Calculated properties

bare β-Si3N4(0001), surface N atom (bonded to 2 Si, and to Si of the adsorbate; 0.3 Å below the adsorbate-free surface's top heavy atom) beside reacted Si2Cl6 (split into Cl4Si2 (on N and Si) and 2 × Cl (on Si)), coverage 0.67 per nm² / PBEsol ΔSCF on r²SCAN+rVV10 geometries (remark: its lab check passed, but had no case like this; the surface is metastable, as it has a lower form; other products may be lower) / N 1s BE (vs. E_vac of the adsorbate-free surface, one-point calibration to experiment): 403.24 eV / N 1s core-level shift with respect to the substrate line: 0.43 eV